C3HfNbTa in P4mm / PBEsol / E_f -0.78 eV atom⁻¹